Computed values

tetragonal MnPt₂Al [No. 123] by DFT-LDA (remark: not the ground state) → net magnetization 1.02 μ_B/atom
trigonal Li₃PrSb₂ [No. 164] by PBEsol+U+SOC → net magnetization 0.33 μ_B/atom
(111)-oriented cubic VCo₃ surface [No. 221], film 6.0 angstroms in thickness by DFT (PBEsol) (remark: doubtful) → net magnetization 0.59 μ_B/atom
(100)-oriented tetragonal Ba₂UCuO₆ surface [No. 87], film 8.5 angstroms in thickness by r2SCAN meta-GGA → net magnetization 0.10 μ_B/atom